Computed values

We ran DFT (r2SCAN) on BaGaGeH [P3m1] (at 600 K) and found that its frequency below which heat is carried in 100 nm grains (50%) is 67 cm-1 and its frequency below which heat is carried in 100 nm grains (90%) is 127 cm-1.
We ran DFT (r2SCAN) on LaLuO3 [R-3] (at 300 K) and found that its frequency below which heat is carried in 100 nm grains (50%) is 64 cm-1 and its frequency below which heat is carried in 100 nm grains (90%) is 163 cm-1.
We ran DFT (r2SCAN) on AlHfIrRu [F-43m] (at 300 K) and found that its frequency below which heat is carried in 100 nm grains (50%) is 93 cm-1 and its frequency below which heat is carried in 100 nm grains (90%) is 166 cm-1.
When Ba9Ge4O [I4/m] (at 300 K) is calculated with DFT (r2SCAN), the frequency below which heat is carried in 100 nm grains (50%) is 26 cm-1 and the frequency below which heat is carried in 100 nm grains (90%) is 98 cm-1.
We ran r2SCAN+rVV10 on SrCa5Te6 [C2/m] (at 300 K) and found that its frequency below which heat is carried in 100 nm grains (50%) is 60 cm-1 and its frequency below which heat is carried in 100 nm grains (90%) is 96 cm-1.
We ran r2SCAN+rVV10 on Ba2Bi2O2Se3 [C2/m] (at 300 K) and found that its frequency below which heat is carried in 100 nm grains (50%) is 51 cm-1 and its frequency below which heat is carried in 100 nm grains (90%) is 310 cm-1.
When NY [P6_3/mmc] (at 300 K) is calculated with DFT (r2SCAN), the frequency below which heat is carried in 100 nm grains (50%) is 123 cm-1 and the frequency below which heat is carried in 100 nm grains (90%) is 229 cm-1.
We ran r2SCAN+rVV10 on RhSbSe4 [C2/m] (at 300 K) and found that its frequency below which heat is carried in 100 nm grains (50%) is 72 cm-1 and its frequency below which heat is carried in 100 nm grains (90%) is 125 cm-1.
When O6Se2V [P2_1/c] (at 600 K) is calculated with r2SCAN+U, the frequency below which heat is carried in 100 nm grains (50%) is 58 cm-1 and the frequency below which heat is carried in 100 nm grains (90%) is 261 cm-1.
We ran r2SCAN+rVV10 on hexagonal antiperovskite Ba3NSb (at 300 K) and found that its frequency below which heat is carried in 100 nm grains (50%) is 51 cm-1 and its frequency below which heat is carried in 100 nm grains (90%) is 262 cm-1.
We ran r2SCAN+rVV10 on Br4OW [I4] (at 300 K) and found that its frequency below which heat is carried in 100 nm grains (50%) is 70 cm-1 and its frequency below which heat is carried in 100 nm grains (90%) is 793 cm-1.
When As4Sr5 [Cmce] (at 300 K) is calculated with r2SCAN+rVV10, the frequency below which heat is carried in 100 nm grains (50%) is 50 cm-1 and the frequency below which heat is carried in 100 nm grains (90%) is 125 cm-1.
When CuRhSe4Sn [Imma] (at 300 K) is calculated with DFT (r2SCAN), the frequency below which heat is carried in 100 nm grains (50%) is 46 cm-1 and the frequency below which heat is carried in 100 nm grains (90%) is 125 cm-1.
We ran DFT (r2SCAN) on La2O2Te [I4/mmm] (at 300 K) and found that its frequency below which heat is carried in 100 nm grains (50%) is 76 cm-1 and its frequency below which heat is carried in 100 nm grains (90%) is 339 cm-1.
We ran r2SCAN+U on Na2Ti3Cl8 [C2/m] (at 300 K) and found that its frequency below which heat is carried in 100 nm grains (50%) is 49 cm-1 and its frequency below which heat is carried in 100 nm grains (90%) is 132 cm-1.
When KAuO [I4/mmm] (at 300 K) is calculated with DFT (r2SCAN), the frequency below which heat is carried in 100 nm grains (50%) is 34 cm-1 and the frequency below which heat is carried in 100 nm grains (90%) is 107 cm-1.